First-principles data

We ran r2SCAN+rVV10 shifted to the HSE06 gap on VS3 [P21/m] and found that its refractive index at long wavelengths is 3.05, its electronic permittivity is 9.30, its refractive index at 589 nm is 3.62, its birefringence at long wavelengths is 0.381, its birefringence at 589 nm is 0.672 and its onset of direct absorption at 1 per μm is 2.04 eV.
When CuNi2SbO6 [R3] is calculated with r2SCAN+U shifted to the HSE06 gap, the refractive index at long wavelengths is 2.79, the electronic permittivity is 7.78, the refractive index at 589 nm is 2.19, the birefringence at long wavelengths is 0.069, the birefringence at 589 nm is 0.050 and the onset of direct absorption at 1 per μm is 1.64 eV.
We ran r2SCAN+U shifted to the HSE06 gap on CeBrCl2 [P21/m] and found that its refractive index at long wavelengths is 1.84, its electronic permittivity is 3.37, its refractive index at 589 nm is 1.86, its birefringence at long wavelengths is 0.056, its birefringence at 589 nm is 0.060 and its Abbe number is 47.
When BaWF7 [P21/m] is calculated with r2SCAN+U shifted to the HSE06 gap, the refractive index at long wavelengths is 1.63, the electronic permittivity is 2.66, the refractive index at 589 nm is 1.64, the birefringence at long wavelengths is 0.019, the birefringence at 589 nm is 0.037 and the onset of direct absorption at 1 per μm is 5.14 eV.
We ran r2SCAN shifted to the HSE06 gap on RbCa(CO3)F (rubidium calcium carbonate fluoride) [P-6m2] and found that its refractive index at long wavelengths is 1.55, its electronic permittivity is 2.41, its refractive index at 589 nm is 1.56, its birefringence at long wavelengths is 0.103, its birefringence at 589 nm is 0.109 and its Abbe number is 71.
We ran r2SCAN shifted to the HSE06 gap on K4Er3InO8 [R-3m] and found that its refractive index at long wavelengths is 1.82, its electronic permittivity is 3.31, its refractive index at 589 nm is 1.85, its birefringence at long wavelengths is 0.071, its birefringence at 589 nm is 0.078 and its Abbe number is 39.
When C14H10F3NO [P-1] is calculated with r2SCAN+rVV10 shifted to the HSE06 gap, the refractive index at long wavelengths is 1.80, the electronic permittivity is 3.23, the refractive index at 589 nm is 1.86, the birefringence at long wavelengths is 0.388, the birefringence at 589 nm is 0.461 and the Abbe number is 17.
When Cs2TcBrCl5 [I4mm] is calculated with r2SCAN+rVV10 shifted to the HSE06 gap, the refractive index at long wavelengths is 1.90, the electronic permittivity is 3.59, the refractive index at 589 nm is 1.96, the birefringence at long wavelengths is 0.044, the birefringence at 589 nm is 0.061 and the Abbe number is 16.